compound & space group & system & theory & remark & result \\
\hline
adsorbate-free Co(0001) & - & simulation cell with a 0.63 nm² cross-section parallel to the surface & RPBE//r2SCAN+rVV10 & - & electronic work function 4.83 eV \\
beta-Si3N4 & P63/m & C on Si's site next to Ge on Si's site, net spin 0 μB at charge -2 and 1 μB at charge -3, in a metastable form at charge -2 & DFT-HSE06 & one charge is never the lowest (negative U) & transition level ε(2−/3−) measured from the VBM 5.23 eV; transition level ε(2−/3−) measured down from the CBM 0.54 eV \\
NF3 on clean MgO(100) & - & associative (non-dissociative) adsorption at 0.71 nm⁻² & r2SCAN+rVV10 & at best metastable, as a reacted form is lower in r2SCAN+rVV10 & E_def(surface) 0.00 eV; deformation energy of the adsorbate 0.00 eV; interaction energy of the deformed adsorbate and surface -0.33 eV; nonlocal dispersion contribution to the adsorption energy -0.15 eV; zero-point vibrational energy difference upon adsorption 0.03 eV; top harmonic vibrational wavenumber of the adsorbate 1045 1/cm \\
amorphous mixed oxide of indium, gallium and zinc in the atomic proportions 10:1:1 & - & O atom (bonded to 3 In and 1 Ga at 2.00 to 2.34 Å), quenched, defect-free, sample ID 6 & DFT-r2SCAN & such values missed their lab check; a learned potential made the glass & C_Q (e²qQ/h) of ¹⁷O -2.71 MHz; quadrupolar asymmetry 0.80 \\